Simulation summary

Within harmonic transition-state theory on rev-vdW-DF2, the bond-breaking step (CH3)2NNH2* → CH3N(CH2)NH2* + hydrogen adatom on molybdenum (110) with a preadsorbed NH density of 10.7 nm⁻² (lateral cell area: 1.12 nm²) (remark: this method missed its lab check on clean surfaces' barriers; may be too fast, as any rise to the separated fragments isn't counted) is found to have a base-10 logarithm of the forward reaction rate constant in s⁻¹ at 200 °C of 1.6, a base-10 logarithm of the forward reaction rate constant in s⁻¹ at 300 °C of 3.2, a base-10 logarithm of the forward reaction rate constant in s⁻¹ at 400 °C of 4.3 and a log₁₀ of the reaction probability per gas-surface collision at 300 °C, without blocking by the layer of -7.7.
Within HSE06 ΔSCF on r2SCAN geometries, a Cl–In defect pair (Cl_Se–In_Zn) in ZnSe (zinc(II) selenide) (charge 0, atom: Cl with 3 Zn at 2.37 to 3.02 Å and 1 In at 2.94 Å, part of the defect) (remark: such values missed their lab check, which had only other elements) is found to have a Cl 2p core-level shift with respect to Cl_Se in the +1 charge state of -1.20 eV.
Within r2SCAN on PBEsol geometries, antisite disorder in Ni3Al (space group Pm-3m) (long-range order parameter 0.90, where 1 is ordered and 0 random, begun with parallel moments) (remark: any ferromagnetism of this host is weak, and may not be real; this functional tends to overestimate metals' moments) is found to have an average magnitude of the atomic magnetic moments of 0.24 μ_B and a maximum absolute atomic magnetic moment of 0.90 μ_B.
The etch step CH3Cl(g) → CH3 (on 1 Ge) + Cl (on 1 Si) (CH3Cl breaking its C-Cl bond) on bare Si0.5Ge0.5(100) surface, buckled-dimer p(2×2) phase (1.22 nm² slab model) was studied in transition-state theory on RPBE//r2SCAN+rVV10 (remark: not checked against measurements; one random arrangement of the alloy), where its log10 of the elementary-step rate per free surface site in s⁻¹ from the gas at p = 1 Torr and T = 600 °C equals 0.4.